crystal & system & method & remark & gain of s electrons in the atom's sphere (relative to the same atom without the defect) \\
\hline
amorphous InGaZnO4 of low density (4.75 g/cm³) & Ga atom (with a share of the trapped electrons; neighbours O at 1.89, 1.90 and 1.91 Å; nearest metal Zn at 2.49 Å; 3.44 Å from the defect) at interstitial H (charge -1; as a hydroxyl; nearest metals In at 2.5 Å, Zn at 2.6 Å, In at 2.8 Å, Zn at 2.8 Å and Zn at 2.8 Å) & DFT (r2SCAN) & a learned potential made the glass; metals trap two of the electrons, and in HSE06 such forms are almost never as stable as charge +1; includes a lasting rearrangement of the glass & 0.09 \\